First-principles data

CCSD(T)//ωB97X-D3(BJ) run on gaseous InF2I, name: difluoroiodoindium (remark: not checked against measurements) finished: vertical ionization energy = 10.67 eV, IP_ad = 10.17 eV, AEA = 2.38 eV
RPBE on rescaled rev-vdW-DF2 geometries run on surface-bound atomic nitrogen on rhodium (100), 1.7 N atoms per nm², energetically preferred site (remark: the same calculation in rev-vdW-DF2 missed its lab check on pure metals) finished: N chemisorption energy (gas ref. NH3 − 3/2 H2, exothermic negative) = 0.71 eV
PBEsol + Boltzmann transport with a constant mean free path run on Mo3Ni2N (P4132), r2SCAN structure (remark: not checked against measurements) finished: transverse Lorentz-force magnetoresistance Δρ/ρ (mean over three axes, B × MFP = 100 T nm) = 2.7 %, transverse Lorentz-force magnetoresistance Δρ/ρ (mean over three axes, B × MFP = 1000 T nm) = 64 %, orbital LMR at B × MFP = 100 T nm (mean of three axes) = 1.6 %, orbital LMR at B × MFP = 1000 T nm (mean of three axes) = 23 %
rev-vdW-DF2 run on CCHC(CHC)CHC* dissociation into CCHCCHC* and CHC* on Co(0001) finished: length of the breaking C-C bond at the TS = 2.03 Å, absolute value of the transition-state imaginary frequency, frozen slab = 396 cm^-1, net charge on the adsorbate at the saddle point (Bader partitioning) = -1.81 e, ZPE(TS) − ZPE(reactant state) = -0.09 eV
DD-PBE0 on HSE06 geometries run on diamond cubic Si (Fd-3m), Zn on Si's site next to interstitial O, charge -1, spin 1/2, about Cs symmetry, nucleus: Si with 3 Si at 2.33 to 2.36 Å and 1 Zn at 2.36 Å, 3.46 Å from the atom with the most spin (remark: the isotropic part lacks core polarization) finished: ²⁹Si isotropic hyperfine coupling constant = -110 MHz, axial spin-dipolar term b of the ²⁹Si A-tensor (A∥ = a_iso + 2b) = -16.0 MHz
PBE0-D3(BJ) run on gaseous Si(CH3)3(N(CH3)2) finished: electric dipole moment = 0.19 D, HOMO energy = -6.03 eV, calculated HOMO/LUMO gap, ΔE(H-L) = 5.78 eV, E_ZPE = 507.0 kJ/mol, S_m° (T = 298 K) = 431 J/(mol K)
r2SCAN+rVV10 with PBEsol's Born charges and ε∞ run on RP Ba3Ti2O7, stress-free, space group Fmm2, the ideal Ruddlesden-Popper cell's axes a ≤ b, single domain at 0 K and fixed strain (remark: this method missed its lab check; functionals disagree over twofold along one direction; functionals disagree on how polar it is; the cell is polar, so this may be a frozen ferroelectric's response) finished: lowest principal value of the static dielectric constant κ = 27.6, intermediate principal value of the static permittivity tensor = 44.2, highest principal value of the static permittivity tensor = 70.6
r2SCAN-D4//ωB97X-D3(BJ) run on electron-attachment-induced CH3 loss from gas-phase CHF2OCH3 giving CHF2O⁻, parent molecule: difluoromethyl methyl ether (remark: not checked against measurements) finished: thermochemical threshold at 0 K = -0.08 eV